First-principles data

When H2Si2O3 (HSQ) (P321, trigonal) is calculated with r2SCAN meta-GGA, the K0 is 10 GPa. We ran r2SCAN meta-GGA on Y2SiI2 (P-3m1, trigonal) and found that its K0 is 19 GPa. When CaMoO3 (Cmcm) is calculated with r2SCAN+U, the K0 is 112 GPa. When Al3SbTe3 (R3m, rhombohedral) is calculated with r2SCAN meta-GGA, the K0 is 39 GPa.